Computed values

Q: What does r²SCAN+rVV10//rev-vdW-DF2 give for the surface reaction CCNH2_ads → CNH2_ads + C_ads over Co(0001) (remark: the same calculation in rev-vdW-DF2 missed its lab check)?
A: The activation barrier from the adsorbed reactant is 1.37 eV.